DFT results

1. tetragonal WSi2 (No. 139), r2SCAN-optimized geometry: LAK + Boltzmann transport with a constant relaxation time (remark: the same calculation in r2SCAN missed its lab check on Hall coefficients for a constant mean free path) normal Hall coefficient at 295 K (low field along a, negative for n-type conduction) -10.2 ×10⁻¹⁰ m³/C, weak-field ordinary Hall constant at 295 K for a c-axis field (positive if hole-like) 38.0 ×10⁻¹⁰ m³/C, orientationally averaged weak-field ordinary Hall coefficient at 295 K 5.89 ×10⁻¹⁰ m³/C
2. amorphous In-Ga oxide (In:Ga = 1:5), Ga atom (with a share of the trapped electrons; neighbours O at 1.84, 1.90 and 1.94 Å; nearest metal Ga at 2.55 Å; 4.61 Å from the defect) at an O vacancy holding one H (charge -1; as H on metal; the missing O was bonded to 3 Ga; nearest metals Ga at 2.1 Å, Ga at 2.2 Å, Ga at 2.3 Å, Ga at 3.1 Å and Ga at 3.7 Å): r²SCAN (remark: not checked against measurements; a learned potential made the glass; metals trap two of the electrons, and in HSE06 such forms are almost never as stable as charge +1; includes a lasting rearrangement of the glass; without the cell's charged background, about 0.2 eV higher per unit of positive charge; with the core hole its sign may differ) initial-state contribution to the Ga 1s binding energy shift from the average over Ga atoms in the defect-free film 0.14 eV, initial-state gallium 1s core-electron binding energy minus that of the same atom without the defect 0.10 eV
3. vacuum-separated Hf0.5Zr0.5O2 (111) slab containing 5 cation planes and constructed from the nonpolar orthorhombic structure (space group Pbcn), indices defined for lattice constants 4.9, 5.7, 5.2 Å, hafnium and zirconium occupying alternate planes, double-sided adsorption with 4 H2O per side in a 48 Å² cell: one-shot HSE06 on r2SCAN+rVV10 orbitals and geometries (remark: not checked against measurements) relative energy (references: bulk monoclinic P21/c and free H2O, 0 K) 11.8 meV per cation, energy of the uncleaved crystal above the bulk monoclinic phase (space group P21/c) 82.2 meV per cation
4. zinc-blende InP (F-43m), H on P's site, charge +2, H relaxed off the site, no free-carrier scattering, 1e20 defects/cm³, 300 K, relaxation-time approximation: r2SCAN + T-matrix and Boltzmann transport (remark: this method missed its lab check on dopants that give free carriers; the defect's scattering is probably a little low) cut-off frequency below which phonon modes account for 50% of the lattice heat conduction 0.75 THz, phonon mean free path (MFP) at which cumulative κ reaches 50% of the total 540 nm
5. fcc copper(001) / fcc rhodium(001), listed from the bottom up, coherent, strained by up to 3.1%, close-packed rows parallel: PBEsol + Landauer transport (remark: the same calculation in r2SCAN missed its lab check; an idealized interface) RA product 0.535 fΩ m², electron reflection coefficient R (mean), bottom Cu side incidence 23.5 %, mean electron reflection probability for incidence from the upper Rh 66.0 %, Landauer conductance per unit area 0.8360 ×10¹⁵ S/m²
6. SiO2(101) surface (α-cristobalite) bearing 4.9 OH/nm² as single silanols, reaction O-Si(nPr)(OMe)2* + H2O + H2O → O-Si(nPr)(OH)(OMe)* + MeOH + H2O (co-reactant's ligand exchange; following O-H* + Si(nPr)(OMe)3 → O-Si(nPr)(OMe)2* + MeOH; the grafted Si is bonded to one O of the surface), 1.63 nm² surface cell: transition-state theory on r2SCAN+rVV10 (remark: this method missed its lab check on barriers) lg(k/s⁻¹), adsorbed state → TS, at 100 °C -5.9, lg(k/s⁻¹), adsorbed state → TS, at 200 °C -2.2, lg(k/s⁻¹), adsorbed state → TS, at 300 °C 0.1, lg(k/s⁻¹), adsorbed state → TS, at 400 °C 1.8
7. reduced-density amorphous InGaZnO4 (ρ = 5.53 g cm⁻³), O atom (bonded to 2 In, 1 Ga and 1 Zn; 2.68 Å from the defect) at an O vacancy holding two H (charge +2; as one H on metal and a hydroxyl; the missing O was bonded to 2 In and 2 Zn; nearest metals In at 1.9 Å, In at 2.1 Å, Zn at 2.4 Å, Zn at 3.1 Å and Ga at 3.6 Å): r²SCAN (remark: not checked against measurements; a learned potential made the glass; without the cell's charged background, about 0.2 eV higher per unit of positive charge; with the core hole its sign may differ) initial-state contribution to the O 1s binding energy shift from the average over O atoms in the defect-free film 0.94 eV, initial-state oxygen 1s core-electron binding energy minus that of the same atom without the defect 0.49 eV
8. bare tungsten(110), reaction Hf(NMe2)4 → C8H23HfN4* + H* (by C-H scission; Hf(NMe2)4 = tetrakis(dimethylamido)hafnium) at a full inhibitor layer of iodoethane (bound by EtI → C2H4* + I* + ½ H2; 2.7 per nm²), 1.48 nm² supercell: optB88-vdW//r2SCAN+rVV10 (remark: not checked against measurements; the inhibitors move aside, over an unknown barrier) apparent barrier (transition state vs. separated reactants) 0.23 eV, barrier height measured from the adsorbed state 1.18 eV, E_TS(inhibited) − E_TS(uninhibited), each at its best site 3.16 eV, ΔE_rxn (separated reactants → adsorbed products) -0.20 eV